First-principles data

Calculations on a Mg_Al center in BaAl4O7 in No. 62 (site 8d at 0.16 0.0 0.8, in the growth that favours it most) with r2SCAN with HSE06 band edges (remark: further charges may be stable) yield a formation energy with Fermi level at valence band top (charge +1) of 2.07 eV, a formation energy with Fermi level at valence band top (charge 0) of 1.87 eV and a formation energy with Fermi level at valence band top (charge -1) of 3.73 eV. With r²SCAN, we obtain for the (110) facet of Sr2CoAuN in No. 123 (top layer half a plane of Sr, then CoAuN) a tensile surface stress averaged over directions of 0.8 N/m. Calculations on a Li_Ca center in K2NiF4-type Ca2SiO4 with DD-RSH-CAM (remark: further charges may be stable) yield a transition level above valence band (+1/0) of 1.43 eV, a transition level below conduction band (+1/0) of 6.50 eV, a transition level above valence band (0/-1) of 1.47 eV and a transition level below conduction band (0/-1) of 6.46 eV. With HSE06, we obtain for the (10-2) surface of RbBa2(N3)5 in P2/c (ending in N over RbN, from the bulk band edges) an ionization energy of 6.33 eV. With r2SCAN with HSE06 band edges, we obtain for a Li_Ca center in BaCaGa4O8 in No. 44 (in the growth that favours it most) a formation energy with Fermi level at valence band top (charge +1) of 1.74 eV, a formation energy with Fermi level at valence band top (charge 0) of 2.94 eV and a formation energy with Fermi level at valence band top (charge -1) of 4.29 eV. With r2SCAN+rVV10, we obtain for a neutral Vac_Ga center in delta-GaSe (site 2a at 0 0 0.08, Ga-rich) a unrelaxed formation energy of 3.91 eV. With HSE06, we obtain for Al on Mg's site in Cu2MgSiS4 in I-42m (remark: further charges may be stable) a transition level above valence band (+1/0) of 2.39 eV, a transition level below conduction band (+1/0) of 0.59 eV, a transition level above valence band (0/-1) of 2.80 eV and a transition level below conduction band (0/-1) of 0.18 eV. With r2SCAN with HSE06 band edges, we obtain for a Vac_Mg center in Mg3ZnS4 in No. 215 (in the growth that favours it most) (remark: further charges may be stable) a formation energy with Fermi level at valence band top (charge +4) of 0.52 eV, a formation energy with Fermi level at valence band top (charge +3) of 0.47 eV, a formation energy with Fermi level at valence band top (charge +2) of 0.60 eV, a formation energy with Fermi level at valence band top (charge 0) of 2.78 eV, a formation energy with Fermi level at valence band top (charge -1) of 3.99 eV and a formation energy with Fermi level at valence band top (charge -2) of 6.26 eV. With r²SCAN, we obtain for the (101) facet of Sc2Fe3Si5 in No. 128 (top layer ScSi, then Si) a work function of 4.03 eV. With r²SCAN, we obtain for a dilute Bi solute in Sr3Ir4Ga4 in I-43m (remark: it replaces Ga) a heat of solution at saturation of 2.33 eV and a change of volume of 13.4 Å³ per solute atom. With r²SCAN, we obtain for the (100) facet of Na(H3PO4)(H2PO4) in No. 14 (top layer H, then H and O, from the bulk band edges) an ionization energy of 8.36 eV. With r²SCAN, we obtain for the (110) facet of Fe3Al8 in No. 15 (top layer Al, then FeAl) an outer atoms move out from slab middle (Al) of 0.14 Å.